Computed values

1. monoclinic Mg1 N6 Zr4 (C2/m, no. 12), temperature: 300: r2SCAN meta-GGA κ_ph ∥ c (300 K, BTE, r2SCAN) 5.29 W/(m·K)
2. rhombohedral Bi1 P1 Sn4 Te4 (R3m, no. 160): r2SCAN meta-GGA crystal density 6.61 g/cm³, cohesive energy 2.95 eV/atom, density of states at the Fermi energy 0.02 per eV per atom
3. beta-SeO2 (Pmc21): DD-r²SCANH with spin-orbit coupling theoretical electronic band gap 6.22 eV
4. orthorhombic Al1 Li1 S4 Si1 (I222, no. 23): r2SCAN meta-GGA modulus of elasticity in shear 11 GPa, tensile modulus 28 GPa
5. cubic Be1 In2 S4 (Fd-3m, no. 227): r2SCAN meta-GGA modulus of elasticity in shear 41 GPa, tensile modulus 106 GPa
6. delafossite CuScO2 (R-3m, no. 166), temperature: 300: r2SCAN meta-GGA directionally averaged lattice thermal conductivity κ_l at 300 K for a monoisotopic composition (Peierls–Boltzmann equation, r2SCAN) 22.99 W/(m·K), r2SCAN BTE 4ph share of heat-carrying phonon scattering at T = 300 K 18.5 %, phonon MFP at 50% of cumulative κ_L at 300 K from the Boltzmann transport equation with r2SCAN 83.1 nm, κ_lat along the a axis at 300 K from the phonon Boltzmann equation in r2SCAN 18.99 W/(m·K), BTE-calculated b-direction phonon thermal conductivity κ_ph at 300 K in r2SCAN 18.99 W/(m·K)
7. tetragonal Sc1 Si1 (I4_1/amd, no. 141): r2SCAN meta-GGA crystal density 3.36 g/cm³, decomposition energy (negative if stable) 31 meV atom⁻¹, cohesive energy 5.19 eV/atom, density of states at the Fermi energy 0.64 per eV per atom [lab value: Sc1 Si1 (Cmcm): density 3.363 g/cm³ (X-ray)]
8. monoclinic Fe1 La2 O6 Rh1 (P2_1/c, no. 14), (011) facet: r2SCAN meta-GGA surface energy per unit area 1.61 J/m^2
9. triclinic S5 V2 (P1, no. 1), (10-1) facet: r2SCAN meta-GGA surface energy per unit area 0.21 J/m^2
10. cubic Ag1 Mg2 Pt1 (Fm-3m, no. 225): r²SCAN+rVV10 bulk modulus 104 GPa
11. cubic Os2 Sc1 Ta1 (Fm-3m, no. 225): r2SCAN meta-GGA bulk modulus 249 GPa
12. cubic Ir1 Sn1 Ti1 (F-43m, no. 216): r2SCAN meta-GGA modulus of elasticity in shear 42 GPa, tensile modulus 116 GPa